Calculated properties

crystal & symmetry & functional & remark & ΔE$_{mix}$ vs. C2/m Fe$_{2}$Co$_{3}$Ni$_{3}$ and C2/m Fe$_{2}$Co$_{3}$Pd$_{3}$ [meV per atom] \\
\hline
Fe2Co3NiPd2 & P-1 & hybrid DFT (HSE06) & doubtful: it includes the strain energy of another functional's geometry & 8.118 \\